When triclinic NbS$_2$Br$_2$ [P$\bar{1}$] is calculated with r2SCAN+D3(BJ)-ATM, the formation energy from the elements is -1.16 eV/atom. When monoclinic Ni$_5$PtB$_6$ [Cm] is calculated with LDA (remark: doubtful: it includes the strain energy of another functional's geometry), the formation energy from the elements is -0.12 eV/atom. We ran r2SCAN on TaZrC2 [P-6] and found that its formation energy from the elements is -0.15 eV/atom. When triclinic H$_2$AlBr$_5$ [P1] is calculated with r2SCAN+D3(BJ), the formation energy from the elements is -0.92 eV/atom. When rhombohedral Na$_3$PSe$_3$S [R3m] is calculated with mBEEF, the formation energy from the elements is -0.91 eV/atom. When rhombohedral Zn$_3$In$_2$O$_6$ [R3m] is calculated with r2SCAN+D3(BJ)-ATM, the formation energy from the elements is -1.66 eV/atom. We ran SOGGA11 on rhombohedral BaCaBiSbO$_6$ [R3] (remark: doubtful: it includes the strain energy of another functional's geometry) and found that its formation energy from the elements is -1.61 eV/atom. When tetragonal Sr$_2$Ir$_2$GaSn [P4mm] is calculated with HSE06 (remark: doubtful: it includes the strain energy of another functional's geometry), the formation energy from the elements is -0.57 eV/atom.